Simulation summary

formula	symmetry	case	functional	result
MnFe4Pt3	Pm, no. 6	+1% (001) biaxial strain	DFT (r2SCAN)	net magnetic moment μ 0.00 μ_B/atom
HgInAs	C2/m, no. 12	-	TM	mean density of states in a window of roughly ±0.2 eV centred on EF 0.356 states/eV per atom
TlCdSbBr6	P312, no. 149	-	PET-OMAD-S (machine-learned potential)	softest optical mode frequency at q = 0 (negative if unstable) 17.68 cm⁻¹
Y4N2STeSe	P-1, no. 2	ordering with P-1 symmetry, 60% of pairs unlike	hybrid DFT (HSE06)	relative energy vs. Cm ordering 5.313 meV atom⁻¹